Calculated properties

| Compound | Space group | Functional | Result |
|---|---|---|---|
| hexagonal ThRu₃B₂ | P6/mmm | DFT (r2SCAN) | crystallographic density Dx 11.42 g/cm3; energy above the lowest-energy combination of other phases 18 meV per atom; cohesive energy per atom 6.75 eV/atom; density of states at the Fermi energy 0.64 per eV per atom |
| hexagonal HfRuGe | P-62m | DFT (r2SCAN) | crystallographic density Dx 12.04 g/cm3; cohesive energy per atom 6.31 eV/atom; density of states at the Fermi energy 0.358 per eV per atom |